Within r2SCAN+rVV10, an F atom (bonded to Hf of the surface) of reacted ClF3 (split into ClF (on O) and 2 × F (on Hf)) on bare monoclinic HfO2(-111) (coverage 0.76 per nm²) (remark: other products may be lower) is found to have a bond length F-Hf (to the surface) of 1.99 Å and a height above the adsorbate-free surface's top heavy atom of 0.7 Å.
scandium-doped ZrO₂ in the polar Pca2_1 phase, Sc on 6.25% of cation sites with compensating V_O on 1.56% of O sites (in-plane cell vectors of the polar phase's (001) plane scaled by -3% biaxial strain, own orientation of lowest energy, one special quasi-random Zr₃₀Sc₂O₆₃ cell) was studied in r2SCAN+rVV10, where its effective coordination number of Sc equals 6.2, its mean bond length of Sc equals 2.129 Å, its effective coordination number of Zr equals 6.7, its mean bond length of Zr equals 2.134 Å, its effective coordination number of O equals 3.4 and its mean bond length of O equals 2.132 Å.
Within r2SCAN+rVV10, the band of the bend of NH bonded to two Si (the 3rd highest in wavenumber of 3 such; one mode per cell) on a-Si₃N₄ surface (4.3 NH₂ nm⁻², 4.3 NH nm⁻²) (1.2 nm² surface cell) (remark: not checked against measurements; one small patch, and a learned potential made the glass) is found to have an infrared intensity (per cell, field normal to the surface) of 1.2 km/mol.
the gas-phase ligand exchange Ru(C2H5)Cp(CO)2 + AlCl3 → RuCpCl(CO)2 + Al(C2H5)Cl2 was studied in ωB97X-D3(BJ), where its Ru-C distance (reacting bond in the first reactant) equals 2.13 Å, its Ru-C Mayer bond order (reacting bond in the first reactant) equals 0.91, its Hirshfeld charge on the Ru in the first reactant equals 0.33 e, its Al-Cl distance (reacting bond in the second reactant) equals 2.07 Å, its Al-Cl Mayer bond order (reacting bond in the second reactant) equals 1.27 and its Hirshfeld charge on the Al in the second reactant equals 0.54 e.
Within r2SCAN, layered hexagonal GaN doped with 16.7 cat% B, held flat (ε_xx = ε_yy = -1% referred to the wurtzite phase's (0001) plane, one SQS realization, Ga₄₀B₈N₄₈) (remark: the same calculation in HSE06 missed its lab check) is found to have a calculated band gap (counting any defect levels) of 2.47 eV.
Within transition-state theory on r2SCAN-D4//PBE0-D3(BJ) with Lindemann falloff, the gas-phase reaction Si(CH3)3(N(C(CH3)(NCH3))(CH3)) → Si(CH2)(CH3)(N(C(CH3)(NCH3))(CH3)) + CH4 (remark: the same calculation in ωB97M-V missed its lab check on main-group rates) is found to have a log10 of the rate constant in s⁻¹ (300 °C, in 100 Pa of N2) of -14.5.
the reaction Ru(Me-amd)* → Ru* + Me-amd* on Al-terminated RuAl(100) (Me-amd: N,N'-dimethylacetamidinate) was studied in optB88-vdW//rev-vdW-DF2 (remark: this method puts whole depositions too far uphill), where its reaction energy (each species adsorbed separately) equals -0.91 eV.
Within r2SCAN, an In atom (neighbours O at 2.15, 2.15, 2.22, 2.33 and 2.44 Å; H at 1.91 Å; nearest metal Zn at 3.16 Å; 1.91 Å from the defect) at interstitial H (charge -1; as H on metal; nearest metals In at 1.9 Å, In at 2.1 Å, In at 3.6 Å, In at 3.7 Å and In at 3.8 Å) in amorphous indium zinc oxide with an atomic In:Zn ratio of 2:1 (remark: such values missed their lab check, which had only other elements; a learned potential made the glass; usually not the lowest form at this charge) is found to have a quadrupole coupling C_Q of ¹¹⁵In of 249 MHz and a field-gradient asymmetry η of 0.39.
Within PBEsol on r2SCAN+rVV10 geometries, MgO (halite structure) ((001) epitaxial film at a biaxial misfit strain of +1%, I4/mmm phase, pseudocubic axes chosen so that a ≤ b) (remark: not checked against measurements) is found to have a mean Born effective charge of Mg along a of 1.97 e, a mean Born effective charge of Mg along b of 1.97 e, a mean Born effective charge of Mg along c of 1.96 e, a mean Born effective charge of O along a of -1.97 e, a mean Born effective charge of O along b of -1.97 e and a mean Born effective charge of O along c of -1.96 e.
P adatom on Si-terminated tetragonal WSi₂(112) was studied in optB88-vdW//rev-vdW-DF2 (remark: the same calculation in rev-vdW-DF2 missed its lab check; the surface itself rearranges), where its formation energy (against PH3(g) and H2(g)) equals -1.10 eV.
a free-standing (0001) film of 4 cation layers cut from layered hexagonal (P63/mmc) AlN (indexed on a 3.3 × 3.3 × 4.1 Å cell, bare) was studied in HSE06 on r2SCAN+rVV10 geometries (remark: not checked against measurements), where its surface energy (mean of both faces) equals 0.89 J/m², its energy relative to the bulk wurtzite (P63mc) phase equals 486.4 meV per cation, its energy of the crystal that it was cut from relative to the bulk wurtzite (P63mc) phase equals 227.8 meV per cation and its magnitude of the difference between its faces' vacuum levels equals 0.00 eV.
Within r2SCAN+rVV10, the reaction Hf(NMe2)4 → Hf(NMe2)3* + NMe2* (Hf(NMe2)4 = tetrakis(dimethylamido)hafnium) at a full inhibitor layer of methoxytrimethylsilane (bound by SiMe3(OMe) → SiC4H11O* + ½ H2; 2.7 per nm²) on bare W(110) slab (surface cell area 1.48 nm²) (remark: the inhibitors move aside, over an unknown barrier) is found to have a Bader charge of the reacting W atom at the transition state of 0.32 e, a Bader charge of the reacting Hf atom at the transition state of 2.40 e and a Bader charge of the reacting N atom at the transition state of -1.18 e.
Within LAK on r2SCAN geometries, an In atom (bonded to 6 O at 2.14 to 2.23 Å) in amorphous In-Ga-Zn oxide (In:Ga:Zn = 3:1:2) (defect-free, quenched sample 7) (remark: such values missed their lab check, which had only other elements; a learned potential made the glass; the sign means little, as η is near 1) is found to have a quadrupole coupling C_Q of ¹¹⁵In of -111 MHz.
Within rev-vdW-DF2//r2SCAN+rVV10, the reaction H* + H* → H2(g) (recombinative desorption; both atoms leave one Si atom) with both atoms from the first of two neighbouring top atoms that aren't dimerised (SiH-H and GeH-H) on H-covered Si(001)-2×1 (2.36 nm² supercell) (remark: not checked against measurements) is found to have a reaction energy (to the separated products) of 1.38 eV and a reaction energy (to the adsorbed products, before desorption) of 1.63 eV.
Within transition-state theory on r2SCAN+rVV10, WF6 adsorbed on a full inhibitor layer of acetic acid (bound by AcOH → C2H3O2* + ½ H2; 5.6 per nm²), less one molecule per cell, on bare TiN(100) (1.78 nm² cell) (remark: not checked against measurements; with estimated vibrations) is found to have a Arrhenius activation energy of molecular desorption (400 °C) of 2.49 eV, a log10 of the prefactor of molecular desorption in s⁻¹ (400 °C) of 17.9, a log10 of the rate constant of molecular desorption in s⁻¹ (250 °C) of -6.1, a log10 of the rate constant of molecular desorption in s⁻¹ (400 °C) of -0.7 and a log10 of the rate constant of molecular desorption in s⁻¹ (550 °C) of 2.6.
the gas-phase reaction Cd(OtBu)2 → Cd(OtBu) + OtBu was studied in a collision-limit estimate on ωB97M-V//PBE0-D3(BJ) (remark: not checked against measurements), where its log10 of an upper bound on the high-pressure rate constant in s⁻¹ (200 °C) equals -12.9, its log10 of an upper bound on the high-pressure rate constant in s⁻¹ (300 °C) equals -7.2 and its log10 of an upper bound on the high-pressure rate constant in s⁻¹ (400 °C) equals -3.1.
*CH₂ + *O → *CH + *OH on Pt(111) was studied in harmonic transition-state theory on rev-vdW-DF2 (remark: this method missed its lab check on barriers), where its log10 of the forward rate constant in s⁻¹ (200 °C, per site at unit coverages) equals -0.1, its log10 of the forward rate constant in s⁻¹ (300 °C, per site at unit coverages) equals 2.2, its log10 of the forward rate constant in s⁻¹ (400 °C, per site at unit coverages) equals 3.9 and its log10 of the backward rate constant in s⁻¹ (300 °C, per site at unit coverages) equals -3.0.
Within rev-vdW-DF2, the band of the N-C stretch of CH3 bonded to N (mixed with the skeletal bend at Hf bonded to Ge and three N; N-C stretch of CH2 bonded to C and N; the higher in wavenumber of 2 such; one mode per cell) at the reacting site after the step Ge-H* + Hf(NEtMe)4 → Ge-Hf(NEtMe)3* + HNEtMe on H-terminated Ge(100)-(2×1) (one H per dimer atom) (1.3 nm² surface cell) (remark: the product may have lower forms) is found to have a mean length of the stretching bonds of 1.457 Å.
the reactant complex of the gas-phase abstraction CuCl + SiCl3 → Cu + SiCl4 (2S+1 = 2) was studied in ωB97X-D3(BJ), where its entropy at 298 K and 1 bar relative to the separated reactants equals -139.1 J/(mol K), its Cu-Cl distance (additional bond between the two reactants) equals 2.32 Å, its Cu-Cl Mayer bond order (additional bond between the two reactants) equals 0.45, its Cu-Si distance (additional bond between the two reactants) equals 2.27 Å, its Cu-Si Mayer bond order (additional bond between the two reactants) equals 0.70 and its total Hirshfeld charge on the first reactant's atoms equals -0.01 e.
the gas-phase reaction GeEtCl3 → GeCl3 + Et was studied in r2SCAN-D4//PBE0-D3(BJ), where its bond dissociation enthalpy at 298 K equals 287.0 kJ/mol.
Ni2SbTe2 (P63/mmc) (r2SCAN structure) was studied in LAK + Boltzmann transport with a constant mean free path (remark: not checked against measurements; without dispersion, so weakly bound layers or chains may lie too far apart), where its transverse orbital magnetoresistance Δρ/ρ (averaged over three axes, with field times mean free path at 100 T nm) equals 1.5 %, its transverse orbital magnetoresistance Δρ/ρ (averaged over three axes, with field times mean free path at 1000 T nm) equals 45 %, its longitudinal orbital magnetoresistance Δρ/ρ (averaged over three axes, with field times mean free path at 100 T nm) equals 0.43 % and its longitudinal orbital magnetoresistance Δρ/ρ (averaged over three axes, with field times mean free path at 1000 T nm) equals 5.5 %.
Within r2SCAN, Si substituting for Ru at the coincidence interface of RuAl(110) with Si-terminated 3C-SiC(111) (one solute atom per 1.64 nm², with SiC strained 0.8% and -1.3% to fit a 13:20 surface-cell match at 16.1° rotation) (remark: this method missed its lab check; an idealized interface, with no sites tried inside the SiC; the host has moments that may be an artifact) is found to have a Rice-Wang change in the work of separation per solute atom (negative if embrittling) (solute on the RuAl fracture surface) of -0.78 eV and a change in the work of separation per area (solute on the RuAl fracture surface) of -0.08 J/m².
Within rev-vdW-DF2 + harmonic transition-state theory, outward O diffusion at CoAl(110) (Al/Co termination) (1.5 O atoms/nm², from the lowest-energy site at a depth of 2.15–4.3 Å to the lowest-energy site within 2.15 Å below the surface) (remark: not checked against measurements; almost no barrier, so only a formal rate) is found to have a log10 of the rate constant in s⁻¹ (200 °C) of 12.9, a log10 of the rate constant in s⁻¹ (300 °C) of 12.9 and a log10 of the rate constant in s⁻¹ (400 °C) of 12.9.
Within scalar-relativistic CCSD(T), a single gas-phase pair of neutral P and Br atoms (lowest potential curve found, separated-atom asymptote set to zero) (remark: not checked against measurements) is found to have an interaction energy (1 Å apart) of 100.6 eV, an interaction energy (1.1 Å apart) of 66.97 eV, an interaction energy (1.2 Å apart) of 43.43 eV, an interaction energy (1.3 Å apart) of 27.21 eV, an interaction energy (1.4 Å apart) of 16.27 eV and an interaction energy (1.5 Å apart) of 9.029 eV.
Within harmonic transition-state theory on rev-vdW-DF2, the reaction Ru(C2H5)Cp(CO)2* → Ru(cyclo[CCHCHCHCH])(C2H5)(CO)2* + H* on Ru(0001) (remark: this method missed its lab check on barriers) is found to have a log10 of the forward rate constant in s⁻¹ (200 °C) of 12.5, a log10 of the forward rate constant in s⁻¹ (300 °C) of 12.6, a log10 of the forward rate constant in s⁻¹ (400 °C) of 12.7 and a log10 of the reaction probability per collision from the gas (300 °C) of 0.0.
the gas-phase reaction BMe2(OEt) → BMe(OEt) + Me was studied in a collision-limit estimate on PBE0-D3(BJ) (remark: not checked against measurements), where its log10 of an upper bound on the high-pressure rate constant in s⁻¹ (200 °C) equals -27.0, its log10 of an upper bound on the high-pressure rate constant in s⁻¹ (300 °C) equals -19.0 and its log10 of an upper bound on the high-pressure rate constant in s⁻¹ (400 °C) equals -13.4.
Within rev-vdW-DF2, antiparallel bilayer HfSe₂ sliding from AbC AcB to AbC BaC stacking (in-plane lattice strained -4% along both axes, site letters run upward, cations lowercase and anions uppercase) (remark: not checked against measurements; rough, as the gap is nearly or fully closed; sensitive to the choice of valence shells) is found to have an energy of a shear domain wall (Frenkel-Kontorova model) of 0.623 eV/nm, an energy of a tensile domain wall (Frenkel-Kontorova model) of 1.026 eV/nm and a width of a tensile domain wall (Frenkel-Kontorova model) of 7.16 nm.
Within r2SCAN-D4//ωB97X-D3(BJ), the gas-phase dissociation InMe2(NMe2) → InMe(NMe2) + CH3 (remark: not checked against measurements) is found to have a bond dissociation energy at 0 K of 2.44 eV.
Si–N bond cleavage by F⁻ in the silicon nitride cluster model Si(OH)₂F-NHSiH₃ in aqueous solution (plus 3 explicit H2O, etchant conc. 1 M, proceeding associatively) was studied in r2SCAN-D4/SMD//B3LYP-D4 (remark: this method missed its lab check; ωB97M-V's Si-N barriers are far below those from measured etch rates), where its Gibbs energy barrier at 25 °C (largest rise from the reactants or any minimum reached first) equals 45.0 kJ/mol and its log10 of the Eyring rate per bond in s⁻¹ (25 °C, 1 mol/L of etchant) equals 4.9.
The reaction SiH2Cl2(g) → SiH2Cl* + Cl* (dissociative adsorption) at the two atoms of one dimer (bare Si and bare Si) on Si(001) 2×1 surface, H-terminated away from the reaction site, with one Ge atom immediately beneath the site (2.36 nm² supercell) was studied in r2SCAN+rVV10, where its Si-Si distance at the transition state (a bond that the reaction forms) equals 3.03 Å, its Cl-Si distance at the transition state (a bond that the reaction forms) equals 2.39 Å, its Si-Cl distance at the transition state (a bond that the reaction breaks) equals 2.17 Å and its lower bound on the transition state's imaginary frequency equals 59 cm-1.
The reaction BuSH → SBu* + H* (by S-H scission; BuSH = butanethiol) on amorphous Ta₂O₅ with 4.7 OH/nm² (surface cell area 1.27 nm²) was studied in ωB97M-V//r2SCAN+rVV10 (remark: not checked against measurements; one patch of a glass that a learned potential made; the slab has a lower form), where its reaction energy (from the separated reactants to the adsorbed products) equals -0.73 eV.
Within r2SCAN, an interstitial H atom in ordered Hf₀.₅Zr₀.₅O₂ (Pc) (atomically ordered alloy, minimum-energy site along the migration pathway) (remark: a rival form or path lies close; not checked against measurements) is found to have a lowest principal value of the elastic dipole (positive if it expands the crystal) (charge +1, Fermi level at the valence band top) of -1.8 eV, a middle principal value of the elastic dipole (positive if it expands the crystal) (charge +1, Fermi level at the valence band top) of 3.1 eV and a highest principal value of the elastic dipole (positive if it expands the crystal) (charge +1, Fermi level at the valence band top) of 5.3 eV.